Calculated properties

Within AM05, pyrochlore bismuth tin oxide (Fd-3m) is found to have a calculated VBM–CBM gap of 2.72 eV. Experimentally, Bi2Sn2O7 (phase not stated) has an optical gap of 2.79 eV (powder, direct-transition Tauc plot, UV-vis diffuse reflectance).
tetragonal Sr4Hf3O10 (I4/mmm) was studied in MACE-MPA-0 (machine-learned potential), where its Voigt–Reuss–Hill shear modulus equals 84.02 GPa, its Young's modulus (Voigt–Reuss–Hill average) equals 210.9 GPa, its C11 equals 295.8 GPa, its C12 equals 63.62 GPa, its C13 equals 75.97 GPa and its C33 equals 270.1 GPa.
monoclinic Hf2ZrTiSi4 (Pm) was studied in SevenNet-0 (machine-learned potential) (remark: without LO-TO splitting), where its highest-frequency Γ mode without LO–TO splitting equals 363 cm-1.
Within LAK, rhombohedral KTlMnSnI6 (R3) (remark: doubtful: it includes the strain energy of another functional's geometry) is found to have a formation energy per atom of -1.05 eV per atom.
Within rVV10, monoclinic MnGeSe4 (C2/m) (alternating spin-up and spin-down (001) planes) is found to have a density of states N(E) averaged over approximately EF ± 0.4 eV of 0.469 states/eV per atom, a maximum site-projected spin moment of 2.745 μB and an energy referenced to the solution from a ferromagnetic initial guess of 38.13 meV per Mn atom.
Within HSE06@PBE, tetragonal Hf3ZrO8 (P-4m2) (under biaxial strain of -1% in the (001) plane) is found to have a calculated VBM–CBM gap of 6.51 eV.
tetragonal BaPbTa2Se6 (P4/mmm) was studied in r²SCAN (remark: doubtful), where its density of states N(E) averaged over approximately EF ± 0.2 eV equals 0.370 states/eV per atom.
Within GGA-PBEsol, tetragonal Ru2AgNiAl4 (P4mm) (remark: without LO-TO splitting) is found to have a highest-frequency Γ mode without LO–TO splitting of 355 cm-1.